Calculated properties

Zr3InN2 [P63/mmc], O substituting for N, 1 in 12; SevenNet-l3i5 (machine-learned potential); energy of substitution: -1.38 eV
Cs2NaLi3As2 [Pm], Hg substituting for Na, 1 in 4; DFT-LDA (remark: doubtful: it includes the strain energy of another functional's geometry); energy of substitution: 0.50 eV